First-principles data

La3RhPt2In3 (P-62m), (10-10) surface, 13.3 Å film by HSE06 (remark: doubtful: it includes the strain energy of another functional's geometry) => specific surface energy 1.13 J/m2
Al₃PdY₃Si₂(10-10) slab (P-62m, No. 189), film thickness 17.8 Å by PBEsol => specific surface energy 1.38 J/m2
Y2PbTe4 (C2/m), (001) surface, 20.4 Å film by BEEF-vdW (remark: doubtful: it includes the strain energy of another functional's geometry) => specific surface energy 0.68 J/m2
Zn₃BeTe₄(100) slab (I-42m, No. 121), film thickness 8.9 Å by r2SCAN+D3(BJ) => specific surface energy 1.07 J/m2
potassium hexafluoroarsenate(V) (R-3m, No. 166), (11-20) facet, film thickness 7.5 Å by r2SCAN => specific surface energy 0.11 J/m2
Y₅N(11-20) slab (R-3m, No. 166), film thickness 6.9 Å by PET-OMAD-S (machine-learned potential) => specific surface energy 1.02 J/m2
GaSb (P42/mnm), (001) surface, 4.3 Å film by PBEsol => specific surface energy 0.44 J/m2
KNa4I5 (I4/mmm), (100) surface, 9.3 Å film by PET-MAD-S 1.6+D3(BJ) (machine-learned potential) => specific surface energy 0.28 J/m2
Au₈Pd(110) slab (I4/mmm, No. 139), film thickness 18.2 Å by r2SCAN => specific surface energy 1.08 J/m2
Pb2FeTaO6 (I4/m), (100) surface, 5.6 Å film by PET-OMat-S (machine-learned potential) (remark: not the ground state; doubtful) => specific surface energy 0.38 J/m2
ZrHf₃CN₂(11-20) slab (R3m, No. 160), film thickness 6.4 Å by r2SCAN => specific surface energy 2.62 J/m2
Fe5Ni (C2/m), (010) surface, 10.9 Å film by MACE-MPA-0 (machine-learned potential) (remark: not the ground state) => specific surface energy 2.36 J/m2